First-principles data

Calculations on Pd3AgAu3 (P63/m) with r²SCAN yield an ε″ (interband, 0.5 eV) of 75, an ε″ (interband, 0.75 eV) of 47, an ε″ (interband, 1 eV) of 33, an ε″ (interband, 1.25 eV) of 27, an ε″ (interband, 1.5 eV) of 24 and an ε″ (interband, 2 eV) of 18. Calculations on MgIn6Sn (P4/mmm) with r²SCAN yield an ε″ (interband, 3 eV) of 4.5 and an ε″ (interband, 5 eV) of 0.91. Calculations on TiPt3Ga (C2/c) with r²SCAN yield an ε″ (interband, 3 eV) of 20 and an ε″ (interband, 5 eV) of 9.7. Calculations on Ni8As2P (Immm) with r²SCAN yield an ε″ (interband, 3 eV) of 11 and an ε″ (interband, 5 eV) of 6.2. With r²SCAN, we obtain for ErOsB4 (Pbam) an ε″ (interband, 0.5 eV) of 34, an ε″ (interband, 0.75 eV) of 23, an ε″ (interband, 1 eV) of 18, an ε″ (interband, 1.25 eV) of 17, an ε″ (interband, 1.5 eV) of 14 and an ε″ (interband, 2 eV) of 11. Calculations on WRh4Pt4 (P1) with r²SCAN yield an ε″ (interband, 0.5 eV) of 215, an ε″ (interband, 0.75 eV) of 127, an ε″ (interband, 1 eV) of 84, an ε″ (interband, 1.25 eV) of 67, an ε″ (interband, 1.5 eV) of 54 and an ε″ (interband, 2 eV) of 38. Calculations on Ba2Ni4Ga3Si (P-4m2) with r²SCAN yield an ε″ (interband, 3 eV) of 7.1 and an ε″ (interband, 5 eV) of 5.0. With r²SCAN, we obtain for Pt3Sn2Ge2 (C2/m) an ε″ (interband, 0.5 eV) of 75, an ε″ (interband, 0.75 eV) of 48, an ε″ (interband, 1 eV) of 43, an ε″ (interband, 1.25 eV) of 39, an ε″ (interband, 1.5 eV) of 33 and an ε″ (interband, 2 eV) of 22. Calculations on La2Rh3AlSi4 (P-4m2) with r²SCAN yield an ε″ (interband, 3 eV) of 11 and an ε″ (interband, 5 eV) of 9.0. Calculations on ErMn2 (P63/mmc) with r²SCAN yield an ε″ (interband, 3 eV) of 11 and an ε″ (interband, 5 eV) of 6.1. With r²SCAN, we obtain for LiCaPt2Si2 (P-3m1) an ε″ (interband, 3 eV) of 7.1 and an ε″ (interband, 5 eV) of 5.2. With r²SCAN, we obtain for TiMnRuRh (F-43m) an ε″ (interband, 3 eV) of 28 and an ε″ (interband, 5 eV) of 9.8. With r²SCAN, we obtain for SrMgCuSn2 (I-4m2) an ε″ (interband, 3 eV) of 11 and an ε″ (interband, 5 eV) of 6.1. Calculations on U2Al3C4 (P63/mmc) with r²SCAN yield an ε″ (interband, 0.5 eV) of 7.3, an ε″ (interband, 0.75 eV) of 12, an ε″ (interband, 1 eV) of 13, an ε″ (interband, 1.25 eV) of 24, an ε″ (interband, 1.5 eV) of 8.8 and an ε″ (interband, 2 eV) of 10. With r²SCAN, we obtain for Pd3Pb2Se2 (R-3m) an ε″ (interband, 0.5 eV) of 43, an ε″ (interband, 0.75 eV) of 28, an ε″ (interband, 1 eV) of 24, an ε″ (interband, 1.25 eV) of 21, an ε″ (interband, 1.5 eV) of 21 and an ε″ (interband, 2 eV) of 17. With r²SCAN, we obtain for Zr2NiCu3Si4 (P-4m2) an ε″ (interband, 0.5 eV) of 17, an ε″ (interband, 0.75 eV) of 18, an ε″ (interband, 1 eV) of 26, an ε″ (interband, 1.25 eV) of 31, an ε″ (interband, 1.5 eV) of 25 and an ε″ (interband, 2 eV) of 22. With r²SCAN, we obtain for Fe3InSn5 (P6/mmm) an ε″ (interband, 0.5 eV) of 67, an ε″ (interband, 0.75 eV) of 57, an ε″ (interband, 1 eV) of 40, an ε″ (interband, 1.25 eV) of 33, an ε″ (interband, 1.5 eV) of 33 and an ε″ (interband, 2 eV) of 28. With r²SCAN, we obtain for ordered Mg0.5Zn0.5Ga (Pnma) an ε″ (interband, 3 eV) of 16 and an ε″ (interband, 5 eV) of 2.9. With r2SCAN+rVV10, we obtain for La5As4Te (C2/m) an ε″ (interband, 0.5 eV) of 0.82, an ε″ (interband, 0.75 eV) of 0.24, an ε″ (interband, 1 eV) of 0.15, an ε″ (interband, 1.25 eV) of 0.21, an ε″ (interband, 1.5 eV) of 1.6 and an ε″ (interband, 2 eV) of 7.7. Calculations on Ca2LaPt2 (P21/m) with r²SCAN yield an ε″ (interband, 3 eV) of 8.6 and an ε″ (interband, 5 eV) of 5.9. With r²SCAN, we obtain for Mn2VAl (Fm-3m) an ε″ (interband, 0.5 eV) of 19, an ε″ (interband, 0.75 eV) of 16, an ε″ (interband, 1 eV) of 15, an ε″ (interband, 1.25 eV) of 21, an ε″ (interband, 1.5 eV) of 25 and an ε″ (interband, 2 eV) of 15. With r2SCAN+rVV10, we obtain for Ba2Ca2BiSbN (I4mm) an ε″ (interband, 3 eV) of 5.7 and an ε″ (interband, 5 eV) of 11. Calculations on Ca2Rh3P3 (Immm) with r²SCAN yield an ε″ (interband, 3 eV) of 9.6 and an ε″ (interband, 5 eV) of 5.6. Calculations on LaCoPO (P4/nmm) with r²SCAN yield an ε″ (interband, 0.5 eV) of 0.90, an ε″ (interband, 0.75 eV) of 0.82, an ε″ (interband, 1 eV) of 3.9, an ε″ (interband, 1.25 eV) of 6.6, an ε″ (interband, 1.5 eV) of 9.1 and an ε″ (interband, 2 eV) of 8.6.